Simulation summary

Formula  Symmetry  Method  Result
Pd2FeSc3  P4/mmm, tetragonal  DFT (r2SCAN)  average QTAIM charge of Sc 1.50 e; average QTAIM charge of Fe -1.40 e; average QTAIM charge of Pd -1.55 e
RuZr6Sb2  P-62m, hexagonal  DFT (r2SCAN)  average QTAIM charge of Zr 1.04 e; average QTAIM charge of Ru -2.53 e; average QTAIM charge of Sb -1.85 e